transition-state theory on rev-vdW-DF2//r2SCAN+rVV10 predicts that the reaction [C4H9S]* + Cu(hfac)2 → hfac* + [C4H9S]Cu(hfac) (Cu(hfac)2 = bis(hexafluoroacetylacetonato)copper) at a full inhibitor layer of butanethiol (bound by BuSH → C4H9S* + ½ H2; 6.1 per nm²), less one molecule per cell, on bare Cu(111) (1.48 nm² cell, gas at 10 Pa) (remark: not checked against measurements; a surface atom is drawn up, over an unknown barrier; from a constrained structure, not a true saddle; the adsorbed precursor is ionized, so this holds only at about one per cell; the separated products may be too high; with estimated vibrations) has a base-10 logarithm of the per-site net rate in s⁻¹ at 150 °C, assuming no competing reactions of -18.4, a base-10 logarithm of the per-site net rate in s⁻¹ at 250 °C, assuming no competing reactions of -15.1 and a base-10 logarithm of the per-site net rate in s⁻¹ at 350 °C, assuming no competing reactions of -12.8.
transition-state theory on HSE06-D3(BJ)//r2SCAN+rVV10 gives MoO2Cl2 adsorbed on a full inhibitor layer of (dimethylamino)trimethylsilane (bound by SiMe3(NMe2) + H* → SiC3H9* + C2H7N; 2.8 per nm²), less one molecule per cell, on OH-terminated wurtzite ZnO(0001) with a bridging hydroxyl density of 5.6 nm⁻² (1.44 nm² cell, gas at 10 Pa) (remark: not checked against measurements; the polar slab has an unscreened field; with estimated vibrations) a log10 of the equilibrium site occupancy (fraction of sites) by the intact molecule at 400 °C, neglecting reactions of 0.0.
transition-state theory on r2SCAN+rVV10 predicts that MoCl5 adsorbed on a full inhibitor layer of trimethoxy(propyl)silane (bound by Si(nPr)(OMe)3 + H* → SiC5H13O2* + CH4O; 2.5 per nm²) on a-HfO2 with a surface OH coverage of 6.7 per nm² (1.19 nm² cell) (remark: not checked against measurements; one patch of a glass that a learned potential made; with estimated vibrations) has an Ea(molecular desorption, 400 °C) in the Arrhenius rate law of 0.51 eV, a log10 of the frequency factor for molecular desorption in s⁻¹ at 400 °C of 16.5, a base-10 logarithm of the rate constant for desorption of the intact molecule in s⁻¹ at 250 °C of 11.6 and a base-10 logarithm of the rate constant for desorption of the intact molecule in s⁻¹ at 400 °C of 12.8.
rev-vdW-DF2//r2SCAN+rVV10 predicts that the reaction [C3H4F3S]* + MoO2Cl2 → Cl* + [C3H4F3S]MoO2Cl at a full inhibitor layer of CF3C2H4SH (bound by CF3C2H4SH → C3H4SF3* + ½ H2; 5.9 per nm²) on bare Mo(110) slab (1.54 nm² cell) (remark: not checked against measurements; the top may be a constrained point on the way into the layer) has a transition-state energy relative to the separated reactants of 3.50 eV.